| formula | symmetry | system | theory | remark | result |
|---|---|---|---|---|---|
| K2Cd3SnP4(010) | Cm, no. 8 | 4.3 Å thick film | PBEsol | - | calculated minimum direct band gap 1.006 eV |
| MgPdAu6 | Fmmm, no. 69 | - | EAM (force field) | - | bulk modulus 149 GPa |
| Ti5Al2CN2 | R-3m | - | r2SCAN+rVV10+SOC | - | mean density of states in a window of roughly ±0.4 eV centred on E_F 0.426 states/eV per atom |
| Hf2Ta2V3C7 | R3m, no. 160 | substitutional N impurity at the C site (N_C) (site 5 of 7), doped with 4.76% nitrogen | PBEsol | - | mean density of states in a window of roughly ±0.4 eV centred on E_F 0.353 states/eV per atom |
| SrPdGa2Si | C2, no. 5 | - | r2SCAN | - | average volume per atom 19 A^3/atom |
| 4H-stannic sulfide | P6$_3$mc | substitutional Re on the Sn site, 1/8 substitution | HSE06 | doubtful: it includes the strain energy of another functional's geometry | energy of substitution 1.5 eV |
| Ti3VAl2N2(11-20) | P3m1, no. 156 | 5.9 Å thick film | LDA | - | work function 3.5 eV |
| Y4S3O4 | Amm2, no. 38 | substitutional As impurity at the O site (AsO) (site 2 of 3), 1 of 12 replaced | LDA | doubtful: it includes the strain energy of another functional's geometry | energy of substitution 8.9 eV |